Computed values

Crystal; Symmetry; Case; Method; ΔE relative to P63mc (form 1) [meV atom⁻¹]
3C-SiC; F-43m, cubic; -; GFN1-xTB (tight binding); -10.71
mercury sulfide (HgS); P6_3/mmc, hexagonal; -; MACE-MPA-0 (machine-learned potential); 254.7
4H-ZnS; P6_3mc, hexagonal; relaxed from P63mc polymorph 2; DFT (PBEsol); 0.81